compound  symmetry  system  theory  remark  result
a-InGaZnO (In:Ga:Zn = 3:2:1)  -  O atom (neighbours Ga at 1.86 Å (which has 4 O), Ga at 1.98 Å (5 O), In at 2.18 Å (6 O), In at 2.26 Å (5 O); 3.97 Å from the defect) at an O vacancy (charge 0; the missing O was bonded to 2 In and 1 Ga; nearest metals In at 1.7 Å, In at 1.9 Å, Ga at 2.6 Å, Ga at 3.1 Å and Ga at 3.4 Å)  HSE06 ΔSCF on r2SCAN geometries  not checked against measurements; a learned potential made the glass  O 1s XPS binding energy shift vs. the mean over O atoms in the defect-free film 0.06 eV
tetragonal RuO2  P4_2/mnm  rutile-type structure, in tension along [001], other stresses relaxed  DFT-r2SCAN  -  separation of the ruthenium–oxygen neighbours most extended by the load at 0% applied tensile strain 1.984 Å; separation of the ruthenium–oxygen neighbours most extended by the load at 1% applied tensile strain 1.990 Å; separation of the ruthenium–oxygen neighbours most extended by the load at 2.5% applied tensile strain 2.001 Å; separation of the ruthenium–oxygen neighbours most extended by the load at 5% applied tensile strain 2.023 Å; separation of the ruthenium–oxygen neighbours most extended by the load at 7.5% applied tensile strain 2.047 Å; separation of the ruthenium–oxygen neighbours most extended by the load at 10% applied tensile strain 2.075 Å
hydroxylated α-Al2O3(0001) surface with 15.3 bridging OH groups per nm²  -  Hf atom (in a molecule with no bond to the surface; bonded to 4 N) of intact adsorbed Hf(NEt2)4, coverage 0.73 per nm²  HSE06 ΔSCF on r2SCAN+rVV10 geometries  not checked against measurements; less sure for a transition metal in a compound  core-level Hf 4f7/2 binding-energy shift (relative to Hf bonded to 4 N in gaseous Hf(NEt2)4) -0.48 eV
bare Al(111)  -  ordered monolayer of the alkyne C8H6 (R-C≡CH → RCC* + ½ H2, R = phenyl), 3.63 molecules per nm², 1 per cell  rev-vdW-DF2  not checked against measurements; a thicker slab binds a little more weakly  average reaction energy per adsorbate (uncoated surface and gas as reference, negative = favourable) -0.87 eV; reaction energy per unit area relative to the uncoated surface and gas-phase molecules (negative = favorable) -3.1 eV/nm²
monoclinic ZrO2  P21/c  As on Zr's site, net spin 1 μB at charge -2 and 0 μB at charge -3  DFT-HSE06  one charge is never the lowest (negative U); the same atoms are lower as another defect; such energies were too low in their lab check  vertical defect-to-conduction-band transition energy, initial charge -3 1.59 eV
BP  F-43m  in tension along [100], other stresses relaxed  DFT-r2SCAN  -  elastic strain energy per atom under a tensile strain of 1% 1.2 meV per atom; elastic strain energy per atom under a tensile strain of 2.5% 7.7 meV per atom; elastic strain energy per atom under a tensile strain of 5% 30.3 meV per atom; elastic strain energy per atom under a tensile strain of 7.5% 67.5 meV per atom; elastic strain energy per atom under a tensile strain of 10% 118.4 meV per atom; elastic strain energy per atom under a tensile strain of 12.5% 182.2 meV per atom
AlAs  -  Ge replacing As, charge +1, 2 unpaired electrons, no free-carrier scattering, 1e20 defects/cm³  PBEsol (partly with r2SCAN force constants) + T-matrix and Boltzmann transport  the same calculation in r2SCAN missed its lab check on dopants that give free carriers; the defect's scattering is probably a little low; leaves out scattering by the defect's spin or reorientation; rough, as its electronic state depends on the k-points; sensitive to a small gap between the defect's levels  phonon heat conductivity at a temperature of 200 K 45.1 W/mK; phonon heat conductivity at a temperature of 400 K 26.1 W/mK; phonon heat conductivity at a temperature of 600 K 18.4 W/mK
diamond cubic Si  Fd-3m  S on Si's site next to Te on Si's site, charge +1, nearly C3v symmetry  DFT-r2SCAN  -  average distance between the defect S and its 3 neighbouring Si atoms in a supercell of 64 lattice sites sampled at a single k-point 2.295 Å; total spin magnetic moment 1 μB
TiN(111) slab capped by a complete O plane in place of the next N plane, with one O–H bond per three capping O atoms  -  Si atom (in Cl5Si2; bonded to 2 Cl and Si, and to O of the surface) of the adsorbed product of the step O-H* + Si2Cl6 → O-Si(SiCl3)Cl2* + HCl (SiCl3 = trichlorosilyl), coverage 1.08 per nm²  r2SCAN ΔSCF on r2SCAN+rVV10 geometries  not checked against measurements; an idealized termination; the product may have lower forms  Si 2p3/2 binding energy shift with respect to Si bound to 3 Cl and another Si in gaseous Si2Cl6 (adsorbate-free surface's work function added) -2.68 eV; initial-state component of the Si 2p3/2 binding-energy shift with respect to Si bonded to 3 Cl and another Si in the free Si2Cl6 molecule (vacuum-referenced by adding the adsorbate-free surface's work function) -1.07 eV; screening contribution to the Si 2p3/2 binding energy shift with respect to Si bound to 3 Cl and Si in gaseous Si2Cl6 (adsorbate-free surface work function added) -1.61 eV
MoC  P-6m2  Ti migration by the interstitial mechanism  DFT-r2SCAN  -  Bader charge of Ti in the lowest-energy configuration 1.53 e; magnetic moment of Ti in the lowest-energy state 0 μB; ground-state relaxation volume 17.6 Å3; shortest Ti–C interatomic distance in the most stable configuration 2.04 Å; shortest Ti–Mo interatomic distance in the most stable configuration 2.31 Å
clean (001) face of HfO2 in the monoclinic phase  -  O atom (bonded to C, and to 2 Hf of the surface) of intact adsorbed CoCp(CO)2, coverage 0.95 per nm²  r2SCAN ΔSCF on r2SCAN+rVV10 geometries  its lab check passed, but had no case like this; the surface is metastable, as it has a lower form; a bond of the surface opens; less sure, as electrons probably drifted into a level that the hole pulls down  EB(O 1s) (adsorbate-free surface E_vac = 0, calibrated to one experimental line) 537.62 eV; O 1s core-level shift with respect to the substrate line 1.57 eV; ΔBE_final(O 1s) vs. substrate peak 0.43 eV
β-Si3N4(0001) at a coverage of 6.0 F nm⁻² plus 6.0 NH nm⁻²  -  ligand transfer F* + SiCl2(CH3)2 → Cl* + SiFCl(CH3)2, which hands Cl to a top Si atom (originally bonded to 3 N and 1 F), 1.50 nm² cell  r2SCAN+rVV10  -  equilibrium length of the newly formed Cl-Si bond in the optimized product structure 2.07 Å
cubic PtAl2  Fm-3m  Cu diffusing by the vacancy mechanism, on Al's site, paired with a vacancy of Al  PBEsol on r2SCAN geometries  the same calculation in r2SCAN missed its lab check  Q at fixed vacancy concentration 0.89 eV
the gas-phase silylation SiH(N(CH3)2)3 + Si2H6 → CH3N(CH3)SiH(SiH3)N(CH3)CH3 + SiH3N(CH3)2  -  -  ωB97M-V//ωB97X-D3(BJ)  not checked against measurements  molar reaction enthalpy ΔrH at T = 298 K 36.2 kJ/mol; ΔrG(100 °C, 1 bar) 22.6 kJ/mol; ΔrG(200 °C, 1 bar) 19.2 kJ/mol; ΔrG(300 °C, 1 bar) 15.7 kJ/mol; ΔrG(400 °C, 1 bar) 12.4 kJ/mol
vacuum-separated Hf0.5Zr0.5O2 (101) slab containing 8 cation planes and constructed from the non-centrosymmetric orthorhombic structure (space group Pca2_1)  -  polar axis c, Hf and Zr in alternate planes, with 1 HCl taken up on each face per 37 Å² cell  r2SCAN+rVV10  not checked against measurements; includes the effect of the field from its faces' net charge; the bare film is only metastable; it may have no barrier to the lower form; only metastable  ΔE_ads per HCl vs. the bare slab (exothermic if negative) -2.837 eV
cubic Co  Fm-3m  free-standing 0.99 nm diameter [110] nanowire, 18 atoms per repeat, 300 K, current along the wire  r2SCAN on rescaled PBEsol geometries  not checked against measurements; a lower magnetic state may have been missed  ballistic conductance Gb 13.0 G₀; G_ballistic/A 1.28 ×10¹⁵ S/m²; ballistic conductance per unit area relative to bulk 0.985; σ/σ_bulk (same constant τ) 0.929; percentage of ballistic conductance carried by majority-spin electrons 49 %